Simulation summary

Within r2SCAN, monoclinic NiTiVS<sub>4</sub> in Cm is found to have a 11 component of the elastic stiffness tensor in Voigt notation of 148 GPa, a 12 component of the elastic stiffness tensor in Voigt notation of 36.0 GPa, a 13 component of the elastic stiffness tensor in Voigt notation of 51.2 GPa, a 22 component of the elastic stiffness tensor in Voigt notation of 169 GPa, a 23 component of the elastic stiffness tensor in Voigt notation of 46.1 GPa and a 33 component of the elastic stiffness tensor in Voigt notation of 151 GPa.